a-SiO2 (4.1 OH/nm²), surface O atom (bonded to Si, and to Si of the adsorbate; 0.4 Å below the adsorbate-free surface's top heavy atom) beside the adsorbed product of the step O-H* + SiMe3(NC4H8) → O-SiMe2(NC4H8)* + CH4, coverage 0.69 per nm²
functional: r2SCAN ΔSCF on r2SCAN+rVV10 geometries
remark: its lab check passed, but had no case like this; one small patch, and a learned potential made the glass; the surface is metastable, as it has a lower form; the product may have lower forms
O 1s core-electron binding energy (CEBE) from the adsorbate-free substrate's vacuum level on a scale anchored to one measured line: 537.82 eV
O 1s chemical shift referenced to the substrate's own O 1s line: -0.39 eV
initial-state part of BE(O 1s) − BE(substrate O 1s): -0.36 eV
relaxation contribution to the O 1s chemical shift with respect to the substrate peak: -0.03 eV